Relaxed structures from a DFT study of these cases:
- solid Zr(C8H14NO2)2(NEt2)2 (C8H14NO2 has SMILES COCCN=C(C)C=C(C)[O-]); molecular crystal
- gaseous Zr(C8H14NO2)2(NEt2)2 (C8H14NO2 has SMILES COCCN=C(C)C=C(C)[O-])

They can include metastable forms, forms that only their symmetry keeps from distorting, and reference structures, such as a clean host or a free molecule. Many lattices were held, and may come from another functional.

The crystal (ZrC24H48N4O4), relaxed in rev-vdW-DF2 with the lattice free:
{"group": "P2_1/c", "cell": {"a": 8.941, "b": 11.291, "c": 28.879, "beta": 107.06}, "sites": [["C", "4e", 0.0026, 0.1494, 0.0504], ["C", "4e", 0.0231, 0.0478, 0.0815], ["C", "4e", 0.0316, 0.1934, 0.6742], ["C", "4e", 0.0422, 0.0504, 0.3353], ["C", "4e", 0.0578, 0.1549, 0.5277], ["C", "4e", 0.0897, 0.0015, 0.6482], ["C", "4e", 0.1193, 0.2229, 0.7266], ["C", "4e", 0.1338, 0.6411, 0.4952], ["C", "4e", 0.1342, 0.0335, 0.1258], ["C", "4e", 0.1373, 0.5756, 0.6558], ["C", "4e", 0.168, 0.1462, 0.4965], ["C", "4e", 0.1745, 0.5824, 0.1282], ["C", "4e", 0.2254, 0.1304, 0.803], ["C", "4e", 0.252, 0.2445, 0.437], ["C", "4e", 0.2688, 0.6802, 0.2665], ["C", "4e", 0.2995, 0.5587, 0.1109], ["C", "4e", 0.35, 0.5211, 0.7863], ["C", "4e", 0.3655, 0.6482, 0.9407], ["C", "4e", 0.3737, 0.7398, 0.9022], ["C", "4e", 0.3845, 0.656, 0.0935], ["C", "4e", 0.4357, 0.11, 0.0577], ["C", "4e", 0.4445, 0.6951, 0.2731], ["C", "4e", 0.4863, 0.5894, 0.7768], ["C", "4e", 0.4967, 0.0069, 0.9182], ["H", "4e", 0.0094, 0.223, 0.1535], ["H", "4e", 0.0296, 0.0269, 0.2974], ["H", "4e", 0.0435, 0.1472, 0.3387], ["H", "4e", 0.0493, 0.6405, 0.6367], ["H", "4e", 0.0581, 0.0255, 0.9313], ["H", "4e", 0.0623, 0.2012, 0.2391], ["H", "4e", 0.0641, 0.6552, 0.9959], ["H", "4e", 0.073, 0.0733, 0.5498], ["H", "4e", 0.0835, 0.6562, 0.8273], ["H", "4e", 0.0975, 0.6625, 0.5275], ["H", "4e", 0.115, 0.5516, 0.6903], ["H", "4e", 0.1367, 0.6744, 0.127], ["H", "4e", 0.1496, 0.0604, 0.4768], ["H", "4e", 0.1565, 0.0162, 0.3574], ["H", "4e", 0.1831, 0.5514, 0.4993], ["H", "4e", 0.1991, 0.7473, 0.7451], ["H", "4e", 0.2005, 0.2092, 0.8224], ["H", "4e", 0.2136, 0.0499, 0.823], ["H", "4e", 0.2209, 0.1831, 0.9104], ["H", "4e", 0.2275, 0.5962, 0.2476], ["H", "4e", 0.2275, 0.7033, 0.4938], ["H", "4e", 0.2404, 0.5721, 0.7752], ["H", "4e", 0.2416, 0.2473, 0.7294], ["H", "4e", 0.2437, 0.6184, 0.9352], ["H", "4e", 0.2461, 0.6774, 0.302], ["H", "4e", 0.2544, 0.6168, 0.6653], ["H", "4e", 0.255, 0.1599, 0.4179], ["H", "4e", 0.2869, 0.6888, 0.4011], ["H", "4e", 0.2909, 0.1502, 0.5197], ["H", "4e", 0.3075, 0.1015, 0.0426], ["H", "4e", 0.3286, 0.7428, 0.0932], ["H", "4e", 0.3305, 0.0637, 0.2665], ["H", "4e", 0.336, 0.6963, 0.8664], ["H", "4e", 0.3472, 0.1369, 0.8012], ["H", "4e", 0.3681, 0.0019, 0.9038], ["H", "4e", 0.37, 0.2384, 0.9619], ["H", "4e", 0.3766, 0.5022, 0.8254], ["H", "4e", 0.391, 0.6353, 0.0568], ["H", "4e", 0.4082, 0.0326, 0.7121], ["H", "4e", 0.4085, 0.6855, 0.9776], ["H", "4e", 0.4384, 0.5706, 0.9389], ["H", "4e", 0.4561, 0.5265, 0.6123], ["H", "4e", 0.462, 0.6033, 0.7372], ["H", "4e", 0.4622, 0.6992, 0.2365], ["H", "4e", 0.4743, 0.581, 0.5558], ["H", "4e", 0.4808, 0.1257, 0.0261], ["H", "4e", 0.4938, 0.1611, 0.3826], ["H", "4e", 0.4952, 0.1141, 0.2095], ["N", "4e", 0.0938, 0.2436, 0.0609], ["N", "4e", 0.1234, 0.1154, 0.6522], ["N", "4e", 0.4708, 0.21, 0.0911], ["N", "4e", 0.48, 0.2033, 0.6982], ["O", "4e", 0.1173, 0.1209, 0.7559], ["O", "4e", 0.138, 0.2418, 0.4624], ["O", "4e", 0.2412, 0.1132, 0.1447], ["O", "4e", 0.354, 0.0482, 0.6089], ["Zr", "4e", 0.3212, 0.2222, 0.6289]]}

A free molecule (24 C, 48 H, 4 N, 4 O and 1 Zr atoms), relaxed in rev-vdW-DF2:
81
pbc="F F F"
H -0.457 2.537 -3.807
H -2.751 0.309 3.775
H -2.488 -3.389 -2.875
H -3.499 -2.809 -4.244
H -4.279 -3.348 -2.716
H 2.963 2.733 3.073
H 2.244 3.808 4.323
H 2.848 4.504 2.779
H 2.516 3.169 -2.184
H 1.822 3.072 -3.835
H 2.843 1.748 -3.187
H -3.113 -2.763 2.232
H -3.121 -2.008 3.86
H -1.702 -2.939 3.286
H -3.396 0.802 -3.509
H -2.57 2.264 -4.122
H -3.522 2.34 -2.625
H -2.681 2.451 3.987
H -2.755 3.331 2.447
H -1.257 3.363 3.405
H 0.83 -2.273 3.113
H 1.682 -1.606 4.538
H 2.609 -2.308 3.189
H 3.617 1.301 0.071
H 5.036 0.241 0.308
H 4.21 0.944 1.718
H 1.849 -4.241 -1.998
H 1.659 -4.985 -0.395
H 2.592 -3.471 -0.57
H 2.207 -0.678 -2.964
H 2.454 -2.428 -3.142
H 1.659 -1.507 -4.448
H -2.304 -1.998 -0.97
H -4.08 -1.775 -0.782
H 1.396 4.122 0.777
H 1.723 2.378 1.081
H 0.854 0.233 3.061
H 2.618 0.239 3.149
H 2.997 -1.084 -0.271
H 3.612 -1.515 1.331
H -0.437 -3.806 -1.064
H 0.274 -3.133 0.413
H -0.291 -1.024 -3.044
H -0.053 -2.776 -3.102
H -3.801 0.665 -1.292
H -2.99 0.132 0.189
H -1.053 3.686 1.176
H -0.376 2.862 -0.238
O -3.33 -1.481 -2.709
O 1.032 3.461 2.724
O 1.114 1.099 -1.271
O -1.15 -1.225 1.318
C -0.379 1.924 -2.909
C -2.111 0.246 2.896
C 0.874 1.804 -2.347
C -1.889 -1.011 2.375
C -1.603 1.345 -2.423
C -1.61 1.489 2.378
N 1.792 -0.422 1.304
N 0.401 -1.872 -1.247
N -1.655 0.574 -1.357
N -0.798 1.557 1.341
C -3.402 -2.829 -3.15
C 2.343 3.634 3.243
C 2.072 2.495 -2.936
C -2.5 -2.241 2.986
C -2.843 1.706 -3.219
C -2.101 2.729 3.1
C 1.718 -1.711 3.441
C 4.049 0.519 0.715
C 1.709 -4.022 -0.929
C 1.758 -1.604 -3.353
C -3.171 -1.39 -1.293
C 1.041 3.217 1.316
C 1.751 -0.337 2.76
C 3.119 -0.701 0.758
C 0.427 -3.216 -0.677
C 0.384 -1.833 -2.708
C -2.958 0.068 -0.911
C -0.372 2.878 0.864
Zr 0.148 -0.222 0.025

A free molecule (24 C, 48 H, 4 N, 4 O and 1 Zr atoms), relaxed in rev-vdW-DF2:
81
pbc="F F F"
H -0.254 2.543 -3.837
H -2.562 0.486 3.802
H -2.762 -3.117 -2.987
H -3.824 -2.419 -4.259
H -4.53 -2.968 -2.699
H 3.257 4.337 2.683
H 3.274 2.566 2.993
H 2.641 3.692 4.244
H 2.806 2.935 -2.308
H 2.062 2.871 -3.939
H 2.985 1.476 -3.294
H -3.158 -2.556 2.304
H -3.059 -1.798 3.926
H -1.727 -2.828 3.31
H -2.395 2.499 -4.058
H -3.283 2.626 -2.525
H -3.328 1.103 -3.442
H -2.366 2.621 3.998
H -2.41 3.496 2.453
H -0.899 3.442 3.388
H 0.804 -2.281 3.118
H 1.723 -1.653 4.519
H 2.576 -2.443 3.17
H 3.755 1.027 -0.081
H 5.118 -0.098 0.182
H 4.356 0.709 1.572
H 2.253 -1.006 -3.079
H 1.576 -1.896 -4.477
H 2.286 -2.786 -3.109
H -1.299 -3.669 0.112
H -1.005 -4.313 -1.529
H -0.272 -5.114 -0.121
H -2.394 -1.823 -1.028
H -4.135 -1.467 -0.741
H 1.755 4.026 0.711
H 1.98 2.268 1.023
H 1.01 0.218 3.025
H 2.771 0.093 3.08
H 2.997 -1.332 -0.307
H 3.619 -1.725 1.304
H -0.255 -1.03 -3.015
H -0.258 -2.796 -3.048
H 1.107 -3.081 0.358
H 1.472 -3.751 -1.24
H -3.667 0.964 -1.206
H -2.858 0.316 0.229
H -0.709 3.743 1.151
H -0.104 2.87 -0.267
O -3.461 -1.167 -2.695
O 1.383 3.401 2.668
O 1.258 1.004 -1.326
O -1.109 -1.165 1.328
C -0.204 1.93 -2.938
C -1.944 0.38 2.91
C 1.051 1.71 -2.405
C -1.81 -0.894 2.396
C -1.456 1.461 -2.413
C -1.38 1.588 2.377
N 1.863 -0.534 1.263
N 0.412 -1.913 -1.234
N -1.541 0.68 -1.354
N -0.582 1.603 1.327
C -3.653 -2.489 -3.176
C 2.711 3.502 3.165
C 2.287 2.289 -3.036
C -2.485 -2.077 3.034
C -2.685 1.947 -3.156
C -1.783 2.858 3.1
C 1.735 -1.779 3.424
C 4.155 0.251 0.59
C 1.689 -1.902 -3.38
C -0.546 -4.133 -0.544
C -3.223 -1.138 -1.287
C 1.354 3.148 1.263
C 1.856 -0.422 2.718
C 3.161 -0.911 0.702
C 0.318 -1.916 -2.691
C 0.687 -3.228 -0.653
C -2.869 0.283 -0.873
C -0.084 2.893 0.835
Zr 0.221 -0.238 0.003
